{"compound": "F9 Ga2 Sc1", "space_group": "P-3m1, #164", "method": "r2SCAN meta-GGA", "remark": "doubtful: the cell and its end members may not have kept one structure", "excess enthalpy over a mechanical mixture of Pm-3m ScF3 and Pm-3m GaF3 [meV/atom]": -7.403}